First-principles data

low-density amorphous structure of InGaZnO4 at 5.24 grams per cubic centimetre, O atom (of a hydroxyl; neighbours Ga at 1.89 Å (which has 4 O), Zn at 2.02 Å (4 O); H at 0.973 Å; 0.97 Å from the defect) at interstitial H (charge +1; as a hydroxyl; nearest metals Ga at 2.4 Å, Zn at 2.5 Å, Ga at 2.7 Å, Ga at 3.4 Å and Zn at 3.5 Å) by LAK ΔSCF on r2SCAN geometries (remark: a learned potential made the glass; without the cell's charged background, about 0.2 eV higher per unit of positive charge) → O 1s core-level shift (CLS) from the mean O binding energy in the pristine film 1.46 eV